* Na3Ce2C4O12F in P63/mmc: r2SCAN+U shifted to the HSE06 gap refractive index at 589 nm (across c) 1.69, refractive index at 589 nm (along c) 1.54; vs observed: refractive index = 1.728 (single crystal, at 589 nm, in the basal plane), refractive index = 1.542 (single crystal, at 589 nm, along c)
* Ba6Bi6O17 (barium bismuth oxide) in Immm: DFT (r2SCAN) resistivity times mean free path along worst axis 124 ×10⁻¹⁶ Ω m²
* Na3Ho2ErS6 in C2/m: DFT (r2SCAN) volume 22.3 Å³/atom
* Ni2RuRh3 intermetallic in Fddd, ruthenium-99 Mössbauer spectra: DFT (r2SCAN) isomer shift against Ru metal (Ru) -0.01 mm/s, quadrupole coupling (Ru) -0.02 mm/s, field gradient Vzz (Ru) -0.24 ×10²¹ V/m², field gradient's asymmetry (Ru) 0.71
* Ba2IrZn in Amm2: DFT (r2SCAN) wavelength (dip in reflectance) 480 nm, reflectance (dip in reflectance) 46 %
* AgNpBr4 (silver neptunium bromide) in P2/m: r2SCAN+rVV10 energy above hull 74 meV/atom, cohesive energy 3.71 eV/atom, density 5.91 g/cm³, formation energy with spin-orbit coupling -1.337 eV/atom
* C12H13F3N2O5 in P1: r2SCAN+rVV10 elastic constant (C11) 31.5 GPa, elastic constant (C12) 19.8 GPa, elastic constant (C13) 13.2 GPa, elastic constant (C22) 35.2 GPa, elastic constant (C23) 11.7 GPa, elastic constant (C33) 22.6 GPa
* ZrTiSe4 (zirconium titanium selenide) in P2/m: r2SCAN+rVV10 field gradient Vzz (Zr) -2.93 ×10²¹ V/m², field gradient's asymmetry (Zr) 0.04, quadrupole coupling size (Zr) 12.5 MHz, highest NQR line (Zr) 3.75 MHz, field gradient Vzz (Ti) -1.71 ×10²¹ V/m², field gradient's asymmetry (Ti) 0.05